First-principles data

| Compound | Method | Remark | Reaction energy with each species adsorbed separately [eV] |
|---|---|---|---|
| I atom transfer from adsorbed SiBrI2 to the Si-terminated (112) surface of tetragonal MoSi2, leaving SiBrI* | rev-vdW-DF2 | not checked against measurements | -0.48 |